DFT results

crystal	symmetry	system	theory	result
trigonal Pb3Sn3Si2	No. 156	-	MACE-MPA-0 (machine-learned potential)	average volume per atom 33.9 Å³/atom
tetragonal RuMn2Ti3	No. 123	-	PET-OMat-S (machine-learned potential)	maximum phonon frequency at Γ (simulation cell) 309.5 cm^-1
tetragonal GaMg2AgO4	No. 121	+3.38% shear, axes [001] and [100]	HSE06	computed lowest direct bandgap 2.916 eV; strain energy 2.699 meV per atom; shearing stress 2.024 GPa
tetragonal AgSrO2	No. 123	-	MACE-MPA-0 (machine-learned potential)	average volume per atom 15.3 Å³/atom
triclinic AuAgN4Te2	No. 2	-	r²SCAN+D3(BJ)	electron effective mass m* 0.76 m_e
Fr2Li3I2Br3	C2/m	-	PBEsol	average volume per atom 33.8 Å³/atom
HgCd2S2Se	R3m	-	r²SCAN+D3(BJ)-ATM	heat of formation -0.63 eV atom⁻¹
PtPdAgGa	P4mm	-	PET-OMat-S (machine-learned potential)	Hill shear modulus 46.29 GPa; Hill-averaged Young's modulus 125.0 GPa; elastic stiffness c11 212.3 GPa; elastic stiffness c12 89.93 GPa; elastic stiffness c13 118.1 GPa; elastic stiffness c33 178.7 GPa